Calculated properties

Compound  System  Theory  Remark  ΔΔE_ads vs. clean surface (positive = weaker binding) [eV]
NH2NH adsorbed on Mo(321) precovered with 1.2 C6H6 per nm²  1.67 nm² cell  rev-vdW-DF2  this method missed its lab check on clean surfaces; the clean surface's cell may differ in width  0.13
CH3CH2OH adsorbed on CH2CHCHCH2-precovered Ru(0001) with 2.0 CH2CHCHCH2 per nm²  1.02 nm² surface supercell  optB88-vdW//rev-vdW-DF2  the same calculation in rev-vdW-DF2 missed its lab check on clean surfaces; it binds differently on the clean surface  0.14
CH3CH2OH adsorbed on CH2CHCH2-precovered Ir(111) with 2.9 CH2CHCH2 per nm²  1.03 nm² surface supercell  optB88-vdW//rev-vdW-DF2  the same calculation in rev-vdW-DF2 missed its lab check on clean surfaces; it binds differently on the clean surface  0.19
COOH adsorbed on Rh(211) precovered with 1.7 (Cp) per nm²  1.78 nm² cell  rev-vdW-DF2  this method missed its lab check on clean surfaces; the search may have missed a lower arrangement of the layer; the clean surface's cell may differ in width  -0.10